Calculated properties

TiN(001)–amorphous HfO₂–TiN(001) junction, Ti atom (bonded to 1 O at 1.89 Å and 5 N at 2.05 to 2.16 Å; bonded to the added O; in the electrode's outer plane) at interstitial O (1.7 Å into the amorphous HfO2 from the electrode's outer plane) in a stack | LAK ΔSCF on r2SCAN geometries (remark: atoms' shifts narrowly missed their lab check; one small model of the interface; the stack has a lower, rebuilt form; includes a wider rearrangement of the stack; atoms move off their sites) | Ti 2p chemical shift relative to the same atom in the absence of the defect: 0.19 eV